First-principles data

Compound, System, Functional, Average Bader charge of Ge [e], Average Bader charge of Hf [e], Average Bader charge of Zr [e], Average Bader charge of Ce [e], Average Bader charge of O [e]
"germanium and cerium co-doped Hf0.5Zr0.5O2, antipolar orthorhombic phase (Pbca), at 6.25% and 6.25% of cation sites, respectively", "fully relaxed, single Hf14Zr14Ge2Ce2O64 SQS", r²SCAN+rVV10, 2.49, 2.73, 2.69, 2.41, -1.34